DFT results

CaAu2AlS4 [I-42m] / r2SCAN meta-GGA / volume 20.6 Å³/atom
Cu2InGaS4 [I-4] / HSE06 hybrid DFT / calculated band gap 2.76 eV
tetragonal Ag2ZnSnS4 [I-4], P = 4 GPa / TASK / calculated band gap 1.73 eV
CaMg2CdO4 [Cmmm] / DFT-LDA / mean electron effective mass 0.29 m_e
rhombohedral CsNbCl6 [R-3], P = 8 GPa / HSE06 hybrid DFT / calculated band gap 3.08 eV
tetragonal MgAg3 [I4/mmm] / GGA-PBEsol / density of states within about 0.2 eV of the Fermi level 0.282 states/eV per atom / mean Fermi velocity 12.79 10⁵ m/s / Drude plasma energy (mean over directions) 8.566 eV / Drude plasma energy (in the basal plane) 8.449 eV / Drude plasma energy (along c) 8.795 eV / resistivity times mean free path, ρλ (mean over directions) 8.796 10⁻¹⁶ Ω m²
tetragonal PtRhB2 [I-4m2], P = 3 GPa / r2SCAN meta-GGA / volume 13.2 Å³/atom
cubic LiHfPdGa [F-43m] / GGA-PBEsol / lowest optical phonon at the zone centre (negative if imaginary) 160.2 cm⁻¹ / mean electronic relative permittivity 19.48 / long-wavelength refractive index (mean over directions) 4.414 / birefringence (extraordinary less ordinary index) 0.000
rhombohedral NbO [R-3m] / r2SCAN meta-GGA / lowest optical phonon at the zone centre (negative if imaginary) 265.0 cm⁻¹
monoclinic CsPdBr3 [C2/m], +1.5% biaxial strain parallel to (100) / r²SCAN+D3(BJ)-ATM (remark: without LO-TO splitting) / highest zone-center phonon frequency 259 cm-1
Zn3Ag5Al4 [Cm] / SevenNet-l3i5 (machine-learned potential) / bulk modulus 84 GPa
tetragonal Li2InAlSe4 [I-4] / PET-MAD-S 1.6 (machine-learned potential) / lowest optical phonon at the zone centre (negative if imaginary) 73.83 cm⁻¹ / mean lattice thermal conductivity at 300 K 7.740 W/(m K) / lattice thermal conductivity across the c axis at 300 K 6.833 W/(m K) / lattice thermal conductivity along the c axis at 300 K 9.553 W/(m K) / mean lattice thermal conductivity at 300 K with a single isotope of each element 7.955 W/(m K)